N12 gives orthorhombic Co₁₀NiPtAl₄ (Imm2) (remark: doubtful: it includes the strain energy of another functional's geometry) a ΔH_mix relative to Co₅NiAl₂ (Amm2) and Co₅PtAl₂ (Amm2) of 2.728 meV per atom.